First-principles data

| Formula | Space group | Case | Functional | Remark | Isotropic hyperfine constant a(²⁹Si) [MHz] | Anisotropic ²⁹Si hyperfine constant b (A∥ = a + 2b) [MHz] |
|---|---|---|---|---|---|---|
| 3C-SiC | F-43m | Ga on Si's site, 3C polytype, charge 0, spin 1/2, about C3v symmetry, nucleus: Si with 4 C at 1.86 to 1.90 Å, 1.86 Å from the atom with the most spin, mean of 3 alike | HSE | the isotropic part lacks core polarization | 21.9 | -0.79 |
| Si2N2O | Cmc2_1 | cobalt replacing silicon, charge -1, spin 2, about C1 symmetry, nucleus: Si with 1 O at 1.59 Å and 3 N at 1.73 to 1.74 Å, 3.16 Å from the atom with the most spin | DD-PBE0 on HSE06 geometries | the isotropic part lacks core polarization | -5.20 | -0.89 |